First-principles data

With r2SCAN, we obtain for Zn_In in bixbyite indium oxide (indium site with C2 site symmetry, charge-neutral, 1 unpaired electron) (remark: sensitive to a small gap between the defect's levels) an on-site force constant of Zn along the softest direction of 5.3 eV/Å², a middle eigenvalue of the on-site force-constant matrix of Zn of 9.0 eV/Å² and a largest eigenvalue of the on-site force-constant matrix of Zn of 9.6 eV/Å².